AlB₂N₂P (No. 8) ((001) biaxial strain, ε = +0.5%) was studied in r²SCAN+D3(BJ), where its volume per atom equals 11.3 Å³ per atom.
Within PET-MAD-S 1.6 (machine-learned potential), CsLiCrO4 (F-43m) (+3% biaxial strain in the (111) plane, other dimensions held) is found to have a lowest optical phonon frequency at Γ (imaginary shown as negative) of 46.73 cm⁻¹.
La2RuInO6 (I4/m) was studied in GGA-PBEsol, where its DOS within ~0.2 eV of EF equals 0.545 states/eV per atom, its spin polarisation of the electronic states near the Fermi level equals -97.76 % and its largest on-site spin moment equals 0.745 μ_B.
Within RPBE, half-Heusler TiPtGe ((111) biaxial strain, ε = +1%) is found to have a volume per atom of 18.5 Å³ per atom.
CuInO₂ (No. 160) (at 1.5 GPa) was studied in GGA-PBE, where its lattice parameter along the a axis equals 3.471 Å, its unit-cell edge length c equals 16.13 Å, its density ρ equals 6.227 g/cm3 and its mean nearest-neighbor separation equals 2.070 Å.
BaAg₂S₂ (No. 164) was studied in SevenNet-l3i5 (machine-learned potential), where its enthalpy of formation equals -0.88 eV per atom.
TiTaAl₆ (No. 65) ((001) biaxial strain, ε = -1%) was studied in GGA-PBEsol, where its volume per atom equals 15.3 Å³ per atom.
Within GGA-PBE, ZrTa₂WC₄ (No. 65) ((010) biaxial strain, ε = +3%) is found to have a volume per atom of 12.0 Å³ per atom.
Ruddlesden-Popper Ba₂RuO₄ was studied in GGA-PBE, where its volume per atom equals 15.7 Å³ per atom.
LiMgSb (No. 129) was studied in optB88-vdW (remark: without LO-TO splitting), where its top zone-centre optical mode equals 362 cm⁻¹.
Within PW91, TiV3O8 (Pmm2) (remark: doubtful: the cells may differ in a second way, such as a distortion that only some of them made, so their differences needn't come from the stated change) is found to have a DOS within ~0.4 eV of EF of 0.449 states/eV per atom and a spin polarisation of the electronic states near the Fermi level of 75.42 %.
CSi₂O₆ (No. 5) was studied in mBJ, where its calculated energy band gap equals 8.76 eV.
Al₃PAsSb (No. 156) was studied in PET-MAD-S 1.6 (machine-learned potential), where its lowest optical phonon frequency at Γ (imaginary shown as negative) equals 59.53 cm⁻¹.
cubic AlSb was studied in PET-OMAD-S (machine-learned potential), where its empirically estimated Vickers hardness equals 4.440 GPa, its polycrystalline longitudinal sound velocity equals 4.525 km/s, its transverse sound velocity vt of the polycrystalline aggregate equals 2.634 km/s and its Debye temperature from elastic constants equals 282.7 K. In the lab, it shows a microindentation hardness of 400 kgf/mm² (sphalerite, 50 g load), a longitudinal speed of sound of 4.91 km/s, a transverse speed of sound of 2.84 km/s and a Debye temperature of 292 K (referred to 0 K).
cubic CdSe (No. 216) (strained +2.25% in shear between [001] and [110]) was studied in TPSS, where its calculated energy band gap equals 0.66 eV. Experimentally, unstrained CdSe (sphalerite, F-43m) has a band gap of 1.7 eV (300 K, direct).
ordered SrHf₀.₅Zr₀.₅O₃ (No. 123) was studied in WC, where its volume per atom equals 14.0 Å³ per atom.
Within GFN1-xTB (tight binding), Ga4NP2As (Amm2) (at 8 GPa) is found to have a volume per atom of 18.6 Å³ per atom.
Na₂CdSiO₄ (No. 20) was studied in MACE-MPA-0 (machine-learned potential), where its enthalpy of formation equals -2.16 eV per atom.
NiAgPt2 (R-3m) (on the lattice of NiAgCu2) was studied in GGA-PBEsol, where its direction-averaged resistivity scaling figure of merit (ρ0λ) equals 6.359 10⁻¹⁶ Ω m², its ρλ figure of merit for basal-plane transport equals 5.174 10⁻¹⁶ Ω m² and its ρλ product along [001] equals 11.73 10⁻¹⁶ Ω m².
A two-dimensional (2D) nanosheet of ordered WS₁.₅Se₀.₅ was studied in HSE06 hybrid DFT (remark: doubtful), where its E_vac − E_VBM equals 5.75 eV.
TiWC (No. 156) ((10-10) biaxial strain, ε = -1%) was studied in TPSS, where its DOS within ~0.2 eV of EF equals 0.323 states/eV per atom and its mean Fermi speed equals 2.270 10⁵ m/s.
Within PET-OMAD-S (machine-learned potential), BeZn₄Te₅ (No. 119) is found to have an elastic stiffness coefficient c44 of 33.33 GPa, a VRH Poisson's ratio of 0.286, a polycrystalline longitudinal sound velocity of 3.856 km/s, a transverse sound velocity vt of the polycrystalline aggregate of 2.110 km/s and a Debye temperature from elastic constants of 234.1 K.
Within GGA-PBE, KNbO₂S (No. 99) (+4.5% biaxial strain in (001), no Poisson relaxation) is found to have a mean nearest-neighbor separation of 2.260 Å, a smallest first-neighbour distance of potassium of 2.896 Å and a longest K–X distance (X = first-shell neighbor) of 3.294 Å.
Within GGA-PBE, ZrSiCSn (No. 156) is found to have a density ρ of 5.906 g/cm3, a mean nearest-neighbor separation of 2.323 Å, a lattice parameter along the a axis of 3.172 Å, a unit-cell edge length c of 16.13 Å and an average Zr-site bond length (first coordination sphere) of 3.083 Å.
PbZnSSe (No. 156) (ε_[0001] = +1.5%, uniaxial) was studied in DFT-LDA, where its lowest optical phonon frequency at Γ (imaginary shown as negative) equals 13.50 cm⁻¹.
Li₇Fe₄VO₁₂ (No. 5) was studied in r2SCAN meta-GGA, where its magnetic moment per atom equals 0.00 Bohr magnetons per atom.
PbGe₃ (No. 115) was studied in DFT-LDA (remark: without LO-TO splitting), where its top zone-centre optical mode equals 249 cm⁻¹.
Within r²SCAN+rVV10, zinc-blende InSb (No. 216) (ε_[111] = -1%, uniaxial) (remark: doubtful: the gap is so narrow that the bands may be crossed or inverted) is found to have a calculated direct band gap of 0.083 eV. In experiments on unstrained InSb (F-43m), the band gap is 0.17 eV (298 K, direct).
PtCo3Si4 (Amm2) (+1.5% biaxial strain in the (010) plane, other dimensions held) was studied in GGA-PBE, where its DOS within ~0.2 eV of EF equals 0.467 states/eV per atom, its spin polarisation of the electronic states near the Fermi level equals -36.37 % and its largest on-site spin moment equals 0.612 μ_B.
Within rigid-ion Morse (force field), Ba₄Ti₃O₁₀ (No. 64) (remark: doubtful) is found to have a volume per atom of 13.9 Å³ per atom.
Within PBE+D3(BJ), MoSeS (No. 187) ((0001) biaxial strain, ε = +1.5%) is found to have a lattice parameter along the a axis of 3.259 Å, a unit-cell edge length c of 24.69 Å, a density ρ of 6.053 g/cm3, a mean nearest-neighbor separation of 2.465 Å, a smallest first-neighbour distance of selenium of 2.524 Å and a longest Se–X distance (X = first-shell neighbor) of 2.532 Å.
Within r2SCAN meta-GGA, Ca₂H₃NO₆ (No. 189) is found to have an average electron effective mass of 1.97 mₑ.